DFT results

When C migration by the interstitial mechanism in θ-Al2O3 (C2/m) (path: the lowest for long-range travel along one line, charge -2) is calculated with DFT-PBEsol (remark: not checked against measurements), the migration energy is 1.29 eV, the pressure derivative of the migration barrier, dE_m/dP is -4.6 Å³, the dE_m/dε for in-plane biaxial strain, (001) plane (ε > 0 in tension) is 135 meV/% and the strain derivative of the migration barrier for uniaxial stress along [100] (tensile strain positive) is 118 meV/%.